Simulation summary

crystal  symmetry  case  theory  remark  result
Ba₃Ag₂Cd₂As₄  P-3m1  -  MVS  -  theoretical minimum vertical band gap 0.681 eV
In₂Ga₃P₄Sb  R3m  -1.6% biaxial strain in the (0001) plane  DFT-HSE06  -  theoretical minimum vertical band gap 0.378 eV; E(ε) − E(0) 6.179 meV/atom; mean in-plane normal stress in the tension-positive convention -2.618 GPa
PbGe₄C  P3m1  on the lattice of SnGe4C  DFT-r2SCAN  -  N(E) within ~0.2 eV of EF 0.200 states/eV per atom
CdZnS₂  P-4m2  -0.8% uniaxial strain along [001]  DFT-PBEsol  -  theoretical E_gap 1.37 eV
Al₅P₄As  I-4m2  -  TASK  doubtful  electron effective mass 0.34 m_e
NaK₂I₃  I4/mmm  -  DFT (LDA)  -  atomic volume 36.4 Å³/atom
Zn₄SSeTe₂  Cm  -1.5% uniaxial strain along [010]  Stillinger-Weber (force field)  without LO-TO splitting  maximum zone-center phonon frequency (no LO-TO splitting) 412 cm-1
LiCdN  R3m  -  DFT-HSE06  -  theoretical E_gap 0.00 eV
YScN₂  Pmmn  +0.75% biaxial strain in the (001) plane  rev-vdW-DF2  doubtful: the gap is so narrow that the bands may be crossed or inverted  theoretical E_gap 0.05 eV
ScInGa₂N₄  C2/m  -  HLE17  -  theoretical minimum vertical band gap 1.990 eV
LaTeO₃F  P-1  -  DD-RSH-CAM+SOC  -  theoretical E_gap 6.77 eV
TiSiO4  I-4m2  -  AM05  doubtful  directional harmonic mean hole mass ⟨1/mh*⟩⁻¹ 4.342 m_e
Ti₃Fe  Immm  -  DFT-PBEsol  without LO-TO splitting  maximum zone-center phonon frequency (no LO-TO splitting) 297 cm-1
Pd₃CuNi₂In₆  R-3  on the lattice of Pd3CuAu2In6  DFT-r2SCAN  without LO-TO splitting  maximum zone-center phonon frequency (no LO-TO splitting) 176 cm-1
BeCN₂  I-4m2  +2% uniaxial strain along [001]  PET-OMat-S (machine-learned potential)  -  atomic volume 9.7 Å³/atom
Cs₂TeBr₄I₂  I4/mmm  -  DFT-PBEsol  without LO-TO splitting  maximum zone-center phonon frequency (no LO-TO splitting) 188 cm-1